1. NbVBr6 [Fm-3m], P = 1 GPa: vdW-DF net magnetic moment 0.25 μB/atom
2. Ba2TiSnO6 [P4/mmm]: PBEsol theoretical band gap 2.47 eV
3. ordered Cd0.625Mg0.375S0.875Te0.125 [Cm]: WC (remark: doubtful: it includes the strain energy of another functional's geometry) formation energy -0.87 eV/atom
4. TbMnSb2 [P4/nmm], +2.4% (001) biaxial strain: HISS density of states within about 0.2 eV of the Fermi level 0.361 states/eV per atom, spin polarisation near the Fermi level 36.40 %, largest spin moment on one atom 6.164 μB
5. Co4AgAl5 [P4/mmm]: r²SCAN density of states within about 0.2 eV of the Fermi level 0.310 states/eV per atom, spin polarisation near the Fermi level 30.09 %, shear modulus (Hill average) 87.99 GPa, Young's modulus (Hill average) 222.1 GPa, elastic constant C11 260.8 GPa, elastic constant C12 91.71 GPa
6. Ga7P5Sb2 [R3m]: r²SCAN volume 22.5 Å³/atom
7. TiNiAl [P6_3/mmc], at the lattice parameters of TiPdAl: r²SCAN (remark: doubtful) elastic constant C11 145.4 GPa, elastic constant C12 43.44 GPa, elastic constant C13 113.4 GPa, elastic constant C33 37.13 GPa, elastic constant C44 25.85 GPa
8. WSSe [P-6m2], (0001)-plane biaxial strain: +1%, cell clamped out of plane: r²SCAN+D3(BJ) mean distance to the nearest neighbour 2.476 Å, shortest distance from W to its first shell of neighbours 2.428 Å, longest distance from W to its first shell of neighbours 2.524 Å
9. NiAgPd2In2 [P3m1], at the lattice parameters of NiAgCu2In2: HSEsol density of states within about 0.2 eV of the Fermi level 0.309 states/eV per atom
10. ordered Sr0.5Ca0.5Cd2Al2N4 [P1]: r²SCAN theoretical smallest direct gap 1.165 eV
11. InGa6N7 [R3m], -0.5% uniaxial deformation along [1-100]: PBEsol hole mass (harmonic mean over directions) 0.543 m_e, energy relative to the unstrained cell 0.256 meV/atom, uniaxial stress, positive in tension -1.248 GPa
12. Ag2CeN2 [P-3m1], -2.4% (0001) biaxial strain: HSE06 density of states within about 0.2 eV of the Fermi level 0.055 states/eV per atom